First-principles data

With LAK on r²SCAN geometries, we obtain for Ge-substituted InP (F-43m, 3.12% Ge occupancy on the P site, 6.1×10²⁰ cm⁻³) (ordered neutral dopants, r2SCAN+rVV10 lattice parameters of the pristine host, spin-orbit coupling neglected) (remark: the same calculation in HSE06 missed its lab check) a calculated Δ(EC − EV) of the pristine host with the same density p of jellium-compensated holes of 0.009 eV, an increase in the absorption threshold energy on adding the same number of holes to the undoped host in jellium of 0.324 eV, a m*_opt (undoped host + jellium, same hole concentration) of 0.554 mₑ and an unscreened plasma energy of the pristine host with as many holes and a uniform compensating background charge of 1.24 eV.